Computed values

interstitial H in amorphous In-Ga-Zn-O with an In:Ga:Zn atomic ratio of 4:1:1 | HSE06 (relaxed in HSE06) + transition-state theory with r2SCAN prefactors (remark: a learned potential made the glass; the activation energy is too high, to judge by measurements) | sample-to-sample σ of the diffusion activation energy E_a(D), charge +1, temperature range 100–400 °C 0.24 eV
interstitial H in amorphous Ga-Zn oxide (Ga:Zn = 2:1) | HSE06 (relaxed in HSE06) + transition-state theory with r2SCAN prefactors (remark: a learned potential made the glass; the activation energy is too high, to judge by measurements) | sample-to-sample σ of the diffusion activation energy E_a(D), charge +1, temperature range 100–400 °C 0.14 eV
interstitial H in amorphous In-Sn-Zn-O with an In:Sn:Zn atomic ratio of 4:1:1 | HSE06 (relaxed in HSE06) + transition-state theory with r2SCAN prefactors (remark: a learned potential made the glass; the activation energy is too high, to judge by measurements on In-Ga-Zn oxides) | sample-to-sample σ of the diffusion activation energy E_a(D), charge +1, temperature range 100–400 °C 0.10 eV